## CdRb2I3Cl (Immm, orthorhombic)
PBE+D3(BJ) results
remark: doubtful: the cell and its end members may not have kept one structure
energy of mixing from Rb2CdCl4 and Rb2CdI4 in the I4/mmm structure: -5.899 meV/atom